r²SCAN, with independent particles predicts that Sn3Pt2 (#194) has a film's extinction coefficient k at 193 nm of 2.09, a film's refractive index n at 193 nm of 1.41 and a thickness for an optical density of 3 at 193 nm of 52 nm.
r²SCAN, with independent particles gives HfScN2 (#166) a film's extinction coefficient k at 193 nm of 1.29, a film's refractive index n at 193 nm of 2.53 and a thickness for an optical density of 3 at 193 nm of 80 nm.